First-principles data

compound & symmetry & functional & formation energy [eV/atom] \\
\hline
La$_{2}$Pd$_{3}$IrPb$_{4}$ & P4mm & PET-MAD-S 1.6 (machine-learned potential) & -0.52 \\
TiNbNi$_{4}$Al$_{2}$ & P4/mmm & PET-OMat-S (machine-learned potential) & -0.53 \\